DFT results

compound; case; theory; remark; ΔRA relative to the clean boundary [fΩ m²]; specific resistance [fΩ m²]; average probability of electron reflection [%]; Landauer–Büttiker conductance per unit area [×10¹⁵ S/m²]
magnesium at the Σ3 (111) coherent twin boundary with a [11̄0] tilt axis in fcc rhodium; on Rh sites, solute coverage 1.33 atoms/nm²; LAK + Landauer transport; "the same calculation in r2SCAN missed its lab check on pure metals' clean boundaries; may not be converged"; 0.0787; 0.146; 24.6; 1.687
Ti at the Σ5 (310)[001] symmetric tilt grain boundary in bcc W; substituting for W, 6.3 solute atoms per nm²; LAK + Landauer transport; "the same calculation in r2SCAN missed its lab check on pure metals' clean boundaries; the solute hardly binds there; the solute's site lies off the boundary plane; may not be converged"; 0.63; 1.91; 59.4; 0.3110
Mg in the core of the Σ13 (510)[001] STGB in FCC Cu; on Cu sites, solute coverage 1.02 atoms/nm²; LAK + Landauer transport; "the same calculation in r2SCAN missed its lab check on pure metals' clean boundaries; may not be converged"; 0.004; 0.120; 11.9; 0.9922
Sn solute at the (112̄4)[11̄00] STGB in hcp Ru; on Ru sites, solute coverage 1.55 atoms/nm²; r²SCAN + Landauer transport; "this method missed its lab check on pure metals' clean boundaries; may not be converged"; -0.049; 0.694; 55.1; 0.7933
W substituting for Al at the (112)[11̄0] symmetric tilt grain boundary in θ-CuAl₂; number of solute atoms per unit GB area = 1.21 nm⁻²; LAK + Landauer transport; "the same calculation in r2SCAN missed its lab check on pure metals' clean boundaries; may include another fault beside the boundary; a lower structure may exist; may not be converged"; 0.323; 0.935; 47.7; 0.5097
Ni at the Σ13 (510)[001] symmetric tilt grain boundary in bcc Mo; interstitial, 3.95 solute atoms per nm²; r²SCAN + Landauer transport; "this method missed its lab check on pure metals' clean boundaries; may not be converged"; 0.028; 0.616; 43.2; 0.7018
substitutional P on the Co sublattice at the Σ3 (112)[11̄0] symmetric tilt boundary in fluorite CoSi₂; number of solute atoms per unit GB area = 0.96 nm⁻²; LAK + Landauer transport; "the same calculation in r2SCAN missed its lab check on pure metals' clean boundaries; may not be converged"; -0.38; 1.43; 53.5; 0.3745
H at the Σ9 (114)[1-10] symmetric tilt grain boundary in fcc Ir; interstitial, 0.8 solute atoms per nm²; LAK + Landauer transport; "the same calculation in r2SCAN missed its lab check on pure metals' clean boundaries; a lower structure may exist; may not be converged"; -0.019; 0.551; 52.6; 0.9544
interstitial B at the (110) twin boundary in MnP-type NiSi; 1.47 solute atoms per nm²; r²SCAN + Landauer transport; "this method missed its lab check on pure metals' clean boundaries; may not be converged"; 0.4; 1.57; 48.7; 0.3104
substitutional Sn on Ti sites at the (113) twin boundary in C54 TiSi₂; 2.79 solute atoms per square nanometre, a-axis shortest, c-axis longest; PBEsol + Landauer transport; "the same calculation in r2SCAN missed its lab check on pure metals' clean boundaries; may not be converged"; 0.91; 2.57; 60.6; 0.2361
W substituting for Al at the Σ5 (210)[001] symmetric tilt grain boundary in CsCl-type NiAl; 5.45 solute atoms per nm²; r²SCAN + Landauer transport; "this method missed its lab check on pure metals' clean boundaries; may not be converged"; 0.73; 1.55; 61.1; 0.3953